Calculated properties

| Compound | Case | Functional | Remark | Result |
|---|---|---|---|---|
| hydroxylated monoclinic HfO2(-111), with 2.3 terminal OH and 2.3 bridging OH per nm² | reaction O-H* + Hf(MeCp)2Me(OMe) → O-Hf(MeCp)Me(OMe)* + MeCpH (first ligand exchange), 1.31 nm² cell | r2SCAN+rVV10 | - | Hf-O internuclear distance across the new bond in the optimized product structure 1.90 angstrom |
| methylated amorphous SiO2 with 2.8 Si-CH3/nm² and 1.4 OH/nm² (model of SiOCH) | reaction O-H* + Hf(OiPr)4 → O-Hf(OiPr)3* + iPrOH (Hf(OiPr)4 = tetraisopropoxohafnium), 1.45 nm² periodic slab model | r2SCAN+rVV10 | one patch of a glass that a learned potential made; the slab may have a lower form | length of the Hf-O bond created by the reaction, measured in the product 1.97 angstrom |